First-principles data

We ran r2SCAN+U ΔSCF, scaled to measurement on Ca3(BO3)2 (R-3c) and found that its energy of Ce³⁺'s lowest 4f-5d absorption is 3.46 eV and its energy of Ce³⁺'s 5d-4f emission is 3.16 eV.
When rhombohedral Bi2Te3 (R-3m) is calculated with r2SCAN+D4, the barrier to sliding is 2.35 meV/Å² and the barrier to sliding, at the harder gap if there are two is 2.35 meV/Å².